the first intermediate in the aqueous cleavage of the Si-Si bond of Si(OH)-Si across the dimer of a nine-atom cage cut from Si(100) and capped with H (a cluster model of silicon) by HF2⁻ (3 further explicit waters, etchant at 1 mol/L, associative path; at this point: adduct) was studied in B3LYP-D4/C-PCM, where its Si-Si distance (bond to the leaving group) equals 2.385 Å, its Si-F distance (new bond) equals 1.877 Å and its angle between the new bond and the bond to the leaving group equals 86 degrees.
Within B3LYP-D4/C-PCM, the first intermediate in the aqueous cleavage of the Si-Si bond of SiHF-Si on an edge of a ten-atom cage cut from silicon and capped with H, as on a (100) face (a cluster model of silicon) by F⁻ (3 further explicit waters, etchant at 1 mol/L, associative path; at this point: adduct) is found to have a Si-Si distance (bond to the leaving group) of 2.360 Å.
the third transition state in the aqueous cleavage of the Si-Si bond of Si(OH)3-SiH3 (a cluster model of silicon) by HF (4 further explicit waters, etchant at 1 mol/L, associative path; at this point: H transfer) was studied in B3LYP-D4/C-PCM, where its Si-Si distance (bond to the leaving group) equals 4.104 Å and its magnitude of the imaginary frequency equals 462 cm-1.
Within B3LYP-D4/C-PCM, the second intermediate in the aqueous cleavage of the Si-Si bond of SiH2(OH)-Si(GeH3)3 (a cluster model of SiGe) by F⁻ (3 further explicit waters, etchant at 1 mol/L, associative path; at this point: with the bond broken and a new group on the center) is found to have a Si-Si distance (bond to the leaving group) of 3.832 Å, a Si-F distance (new bond) of 1.633 Å and an angle between the new bond and the bond to the leaving group of 163 degrees.
the second transition state in the aqueous cleavage of the Si-Si bond of SiH(OH)-SiH2 in the ring SiH(OH)(SiH2)3 (a cluster model of amorphous silicon) by OH⁻ (3 further explicit waters, etchant at 1 mol/L, associative path; at this point: Si-Si breaks) was studied in B3LYP-D4/C-PCM, where its Si-Si distance (bond to the leaving group) equals 2.748 Å and its magnitude of the imaginary frequency equals 126 cm-1.
Within B3LYP-D4/C-PCM, the intermediate in the aqueous oxidation of the Si-Si bond of Si(SiH3)2(OH)-SiH3 (a cluster model of silicon) by H2SO5 (3 further explicit waters, etchant at 1 mol/L, its parts already together, multistep oxidation; at this point: adduct) is found to have a Si-Si distance (bond to the leaving group) of 2.366 Å.
the intermediate in the aqueous cleavage of the Si-Si bond of SiH3-SiH3 (a cluster model of silicon) by H2F3⁻ (3 further explicit waters, etchant at 1 mol/L, associative path; at this point: adduct) was studied in B3LYP-D4/C-PCM, where its Si-Si distance (bond to the leaving group) equals 2.442 Å, its Si-F distance (new bond) equals 1.921 Å and its angle between the new bond and the bond to the leaving group equals 177 degrees.
Within B3LYP-D4/C-PCM, the second transition state in the aqueous cleavage of the Si-Si bond of SiH2(OH)-SiH(SiH3)2 (a cluster model of silicon) by OH⁻ (3 further explicit waters, etchant at 1 mol/L, direct path with no adduct; at this point: H transfer) is found to have a Si-Si distance (bond to the leaving group) of 4.021 Å and a magnitude of the imaginary frequency of 1464 cm-1.
the gas-phase reaction Si(OCH3)3(CH2CH2CH3) + SiH(OSiH3)3 → Si(OCH3)2(CH2CH2CH3)(Si(OSiH3)3) + CH3OH (second reactant: a molecular model of a hydride; surface modeled: silica) was studied in ωB97X-D3(BJ), where its Si-Si distance (new bond in the first product) equals 2.33 Å, its Si-Si Mayer bond order (new bond in the first product) equals 0.89, its Hirshfeld charge on the Si at the reaction site in the first product equals 0.38 e, its H-O distance (new bond in the second product) equals 0.96 Å and its H-O Mayer bond order (new bond in the second product) equals 0.98.
Within B3LYP-D4/C-PCM, the aqueous species SiF3–SiH3 (prior to attack on the bond marked by the dash) is found to have a Si-Si distance (bond to the leaving group) of 2.333 Å.
Within B3LYP-D4/C-PCM, the third transition state in the aqueous cleavage of the Si-Si bond of SiH2(OH)-SiH2F (a cluster model of silicon) by OH⁻ (3 further explicit waters, etchant at 1 mol/L, associative path; at this point: H transfer) is found to have a Si-Si distance (bond to the leaving group) of 3.989 Å and a magnitude of the imaginary frequency of 1093 cm-1.
the intermediate in the aqueous oxidation of the Si-Si bond of Si(SiH3)2(OH)-SiH3 (a cluster model of silicon) by HO2⁻ (1 further explicit water, etchant at 1 mol/L, multistep oxidation; at this point: adduct) was studied in B3LYP-D4/C-PCM, where its Si-Si distance (bond to the leaving group) equals 2.355 Å.
the third transition state in the aqueous cleavage of the Si-Si bond of Si(OH)3-SiH3 (a cluster model of silicon) by HF2⁻ with NH4⁺ (3 further explicit waters, etchant at 1 mol/L, its parts already together, associative path; at this point: Si-F forms and H transfer) was studied in B3LYP-D4/C-PCM, where its Si-Si distance (bond to the leaving group) equals 5.711 Å, its magnitude of the imaginary frequency equals 197 cm-1, its Si-F distance (forming bond) equals 2.263 Å and its angle between the forming bond and the bond to the leaving group equals 56 degrees.
the intermediate in the aqueous oxidation of the Si-Si bond of SiH(OH)-Si on an edge of a ten-atom cage cut from silicon and capped with H, as on a (100) face (a cluster model of silicon) by peracetic acid (3 further explicit waters, etchant at 1 mol/L, multistep oxidation; at this point: adduct) was studied in B3LYP-D4/C-PCM, where its Si-Si distance (bond to the leaving group) equals 2.353 Å.
Within B3LYP-D4/C-PCM, the second intermediate in the aqueous cleavage of the Si-Si bond of Si(OSiH3)(SiH3)2-SiH3 (a cluster model of silicon under its native oxide) by OH⁻ (3 further explicit waters, etchant at 1 mol/L, associative path; at this point: with the bond broken and a new group on the center) is found to have a Si-Si distance (bond to the leaving group) of 3.940 Å.
the third intermediate in the aqueous cleavage of the Si-Si bond of SiH2-SiH2 in the ring SiH2(SiH2)3 (a cluster model of amorphous silicon) by F⁻ (3 further explicit waters, etchant at 1 mol/L, associative path; at this point: with the bond broken and a new group on the center) was studied in B3LYP-D4/C-PCM, where its Si-Si distance (bond to the leaving group) equals 5.301 Å.
Within B3LYP-D4/C-PCM, the first transition state in the aqueous cleavage of the Si-Si bond of SiH2(OH)-SiF3 (a cluster model of silicon) by HF (3 further explicit waters, etchant at 1 mol/L, associative path; at this point: Si-F forms and 2 H transfers) is found to have a Si-Si distance (bond to the leaving group) of 2.345 Å, a magnitude of the imaginary frequency of 490 cm-1, a Si-F distance (forming bond) of 1.938 Å and an angle between the forming bond and the bond to the leaving group of 78 degrees.
the intermediate in the aqueous oxidation of the Si-Si bond of SiH(SiH3)2-SiH3 (a cluster model of silicon) by H2O2 with F⁻ (3 further explicit waters, etchant at 1 mol/L, its parts already together, multistep oxidation; at this point: with the bond whole) was studied in B3LYP-D4/C-PCM, where its Si-Si distance (bond to the leaving group) equals 2.370 Å.
the fourth transition state in the aqueous cleavage of the Si-Si bond of SiH3-SiH3 (a cluster model of silicon) by water (helped by ethylenediamine) (3 further explicit waters, etchant at 1 mol/L, associative path; at this point: 2 H transfers) was studied in B3LYP-D4/C-PCM, where its Si-Si distance (bond to the leaving group) equals 7.684 Å and its magnitude of the imaginary frequency equals 1357 cm-1.
Within B3LYP-D4/C-PCM, the third transition state in the aqueous cleavage of the Si-Si bond of Si(SiH3)2(OH)-SiH3 (a cluster model of silicon) by HF (1 further explicit water, etchant at 1 mol/L, associative path; at this point: H transfer) is found to have a Si-Si distance (bond to the leaving group) of 3.938 Å and a magnitude of the imaginary frequency of 1082 cm-1.
Within B3LYP-D4/C-PCM, the second transition state in the aqueous oxidation of the Si-Si bond of SiH2(OH)-SiH2BH3⁻ (a cluster model of boron-doped silicon) by HO2⁻ (3 further explicit waters, etchant at 1 mol/L, multistep oxidation; at this point: Si-O forms, Si-Si breaks, O-O breaks and H transfer) (remark: continuum solvation is poor at so high a charge) is found to have a Si-Si distance (bond to the leaving group) of 2.443 Å and a magnitude of the imaginary frequency of 504 cm-1.
the second transition state in the aqueous oxidation of the Si-Si bond of SiH(OH)-SiH2 in the ring SiH(OH)(SiH2)4 (a cluster model of amorphous silicon) by HO2⁻ (3 further explicit waters, etchant at 1 mol/L, multistep oxidation; at this point: Si-O forms, Si-Si breaks, O-O breaks and H transfer) was studied in B3LYP-D4/C-PCM, where its Si-Si distance (bond to the leaving group) equals 2.542 Å and its magnitude of the imaginary frequency equals 208 cm-1.
Within B3LYP-D4/C-PCM, the first intermediate in the aqueous cleavage of the Si-Si bond of SiF3-SiH3 (a cluster model of silicon) by F⁻ (3 further explicit waters, etchant at 1 mol/L, associative path; at this point: adduct) is found to have a Si-Si distance (bond to the leaving group) of 2.346 Å.
Within ωB97X-D3(BJ), the initial complex formed between RhCl(CO) and Si2H6 in the gas phase before the oxidative-addition step that yields Rh(SiH3)2Cl(CO) (on the triplet surface) is found to have a Si-Si distance (bond that the reaction breaks) of 2.33 Å, a Si-Si Mayer bond order (bond that the reaction breaks) of 0.93, a Rh-Si distance (shorter bond that the reaction forms) of 2.42 Å, a Rh-Si Mayer bond order (shorter bond that the reaction forms) of 0.49, a Rh-Si distance (longer bond that the reaction forms) of 4.04 Å and a Rh-Si Mayer bond order (longer bond that the reaction forms) of 0.00.